DFT results

BiAu3I6 [P-31m]; HSE06; calculated band gap 1.7 eV
TbAu2Pb5 [P4/nmm, #129]; r²SCAN (remark: 4f levels left out); calculated band gap 0.0 eV